First-principles data

formula  symmetry  theory  result
Nb2SeSBr2  #44  DFT (r2SCAN)  electron density-of-states effective mass 2.1 m0; effective density of states in the conduction band at 300 K 7.8e+19 cm⁻³; energy offset of the second conduction band from the first 0.34 eV; m_h 5.5 m0; valence band DOS mass 4.1 m0; valence-band effective DOS at 300 K 2.1e+20 cm⁻³
PuMg2As2  P-3m1  DFT (r2SCAN)  total DOS at the Fermi energy calculated with SOC 0.40 per eV per atom